Simulation summary

Within r²SCAN, against HSE06's band edges, interstitial H in PbMg15Te16 (P-4m2) is found to have a position of the defect's donor level below E_CBM of 1.56 eV, an acceptor ionization energy ΔEA from the valence band edge of 0.35 eV, a trap depth of the deepest defect level, relative to the nearest band edge of 0.35 eV and a H⁺ interstitial formation energy at the valence band edge of 1.44 eV.
Within DFT-r2SCAN, Hf2C (P-3m1, #164) is found to have an average volume per atom of 16 Å³/atom.